ordered GaAs<sub>0.75</sub>P<sub>0.25</sub> (No. 215)
functional: full matrix elements in PBEsol, on HSE06's bands
electron mobility μ<sub>e</sub> (full matrix elements): 7000 cm² V⁻¹ s⁻¹

Bi2OS2 (P4/nmm)
functional: full matrix elements in PBEsol, on HSE06's bands
electron mobility μ<sub>e</sub> (full matrix elements): 300 cm² V⁻¹ s⁻¹

AcAlO3 (Pm-3m)
functional: full matrix elements in PBEsol, on HSE06's bands
electron mobility μ<sub>e</sub> (full matrix elements): 93 cm² V⁻¹ s⁻¹

I-WCu<sub>2</sub>S<sub>4</sub>
functional: full matrix elements in PBEsol, on HSE06's bands
electron mobility μ<sub>e</sub> (full matrix elements): 47 cm² V⁻¹ s⁻¹

WSe<sub>2</sub> (No. 160)
functional: full matrix elements in PBEsol, on HSE06's bands
electron mobility μ<sub>e</sub> (full matrix elements): 1400 cm² V⁻¹ s⁻¹
hole mobility μ<sub>h</sub> (full matrix elements): 410 cm² V⁻¹ s⁻¹

beta-Ga<sub>2</sub>Se<sub>3</sub>
functional: full matrix elements in PBEsol, on HSE06's bands
electron mobility μ<sub>e</sub> (full matrix elements): 470 cm² V⁻¹ s⁻¹
hole mobility μ<sub>h</sub> (full matrix elements): 50 cm² V⁻¹ s⁻¹